Simulation summary

With HSEsol, we obtain for triclinic In$_{15}$CdAg$_{16}$Se$_{16}$S$_{15}$At in P1, triclinic a ρ of 5.55 g/cm3 and an E$_{compound}$ − E$_{competing}$ phases of 17 meV atom⁻¹. With r2SCAN+rVV10, we obtain for tetragonal Cu$_{12}$Bi$_{20}$Y$_2$KO$_{24}$Se$_{10}$ in P4mm, tetragonal a mean atomic volume of 17.6 Å³ per atom. With DFT-r2SCAN, we obtain for tetragonal NbSrCN in P4/nmm, tetragonal a formation enthalpy of -0.85 eV per atom. With r2SCAN+rVV10, we obtain for orthorhombic InRh$_5$As$_2$ in Pbam, orthorhombic a G of 43 GPa and an elastic modulus of 117 GPa. With r2SCAN+rVV10, we obtain for Bi3Al5O12 in Ia-3d a bulk modulus of 178 GPa. With DD-r2SCANH with spin-orbit coupling, we obtain for orthorhombic TaCu$_2$AgTe$_2$S$_2$ in P222, orthorhombic an E$_g$^dir − E$_g$ (DD-r2SCANH) of 0.28 eV. With r2SCAN+rVV10, we obtain for orthorhombic ZrCuKTe$_3$ in Cmcm, orthorhombic a bulk modulus of 31 GPa. With DFT-r2SCAN, we obtain for tetragonal La$_4$O$_4$TeF$_2$ in I4/mmm, tetragonal a formation enthalpy of -3.77 eV per atom. Calculations on Gd2GeO5 in P21/c with r2SCAN+rVV10 (remark: the magnetic order is undecided) yield a net spin moment of 0.44 μB/atom. With DFT-r2SCAN, we obtain for tetragonal Cu$_3$TmBa$_2$O$_6$ in P4/mmm, tetragonal a bulk modulus of 106 GPa. Calculations on FeB4O7 in Cmcm with r2SCAN+U yield a site magnetic moment (max.) of 3.45 μB, a net magnetization of 0.00 T and an energy change from FM to the most stable non-FM ordering of -2 meV per magnetic atom. Calculations on a H interstitial ($\mathrm{H_{i}}$) in orthorhombic ZnHg$_2$S$_3$ in Cmc2$_1$, orthorhombic with a hydrogen-like model (on r2SCAN's band mass) (remark: a hydrogen-like estimate) yield a donor level below the CBM of 0.01 eV and a depth of the defect's deepest level from the nearer band edge of 0.01 eV. Calculations on CuBeAl2GeAs3S2 in C222 with DFT-r2SCAN yield a mean atomic volume of 19.8 Å³ per atom. Calculations on trigonal Hf$_5$BN$_3$ in P3m1, trigonal with DFT-r2SCAN yield a ρ of 13.01 g/cm3, a cohesive energy of 7.29 eV per atom and an electronic density of states at the Fermi level N(E$_F$) of 0.244 per eV per atom. With DFT-r2SCAN, we obtain for cubic PdRh$_6$Co in Fm$\bar{3}$m, cubic a site magnetic moment (max.) of 2.34 μB, a net magnetization of 0.58 T, a Fermi-level spin polarization magnitude of 7 % and an energy change from FM to the most stable non-FM ordering of 98.6 meV per magnetic atom. With DFT-HSE06, we obtain for KIrTe3 in P21/m a theoretical VBM–CBM gap of 0.00 eV.